First-principles data

crystal	space group	system	theory	result
Zn3BeSe4	P-43m	Co on Zn's site	the study of a defect (r2SCAN, against HSE06's band edges)	defect's formation energy in mid-gap, under the growth that favours it 0.04 eV
CaGa2S4	P21/c, no. 14	P at the S position	the study of a defect (r2SCAN, against HSE06's band edges)	defect's formation energy in mid-gap, under the growth that favours it 1.53 eV
BeGeAsP	Cc, no. 9	Rh at the Ge position	the study of a defect (r2SCAN, against HSE06's band edges)	defect's formation energy in mid-gap, under the growth that favours it 2.03 eV
Cu2In2SeS3	C2, no. 5	Cr at the In position	the study of a defect (r2SCAN, against HSE06's band edges)	defect's formation energy in mid-gap, under the growth that favours it 0.92 eV; defect's formation energy in mid-gap on its cheapest site, under the growth that favours it 0.92 eV